Simulation summary

According to r2SCAN+rVV10, against HSE06's band edges, Zn_Al in Al2Te2Se (Imm2) has a Zn's acceptor level above the valence-band top of 0.64 eV and a defect's deepest level, from the nearer band edge of 0.64 eV.
At the r2SCAN+rVV10, against HSE06's band edges level, Zn_Al in MgAlSbTe (Pc) shows a Zn's acceptor level above the valence-band top of 0.46 eV and a defect's deepest level, from the nearer band edge of 0.46 eV.